## clean W(110), reaction Hf(NMe2)4 → C8H23HfN4* + H* (by C-H scission; Hf(NMe2)4 = tetrakis(dimethylamido)hafnium) at a full inhibitor layer of 1,2-ethanedithiol (bound by ethanedithiol → C2H4* + 2 S* + H2; 2.0 per nm²), less one molecule per cell,, slab cell with a surface area of 1.48 nm²
r²SCAN+rVV10 results
Bader charge of the reacting C atom at the transition state: 0.56 e
Bader charge of the reacting H atom at the transition state: -0.28 e

## clean Ru(0001), reaction Ru(dmbd)(CO)3 → Ru(dmbd)(CO)2* + CO* (Ru(dmbd)(CO)3 = tricarbonyl(2,3-dimethylbutadiene)ruthenium) at a full inhibitor layer of butanal (bound by butanal → C4H7O* + ½ H2; 3.8 per nm²), slab cell with a surface area of 1.57 nm²
r²SCAN+rVV10 results
remark: an unconfirmed saddle; the inhibitors move aside, over an unknown barrier
Bader charge of the reacting C atom at the transition state: 0.68 e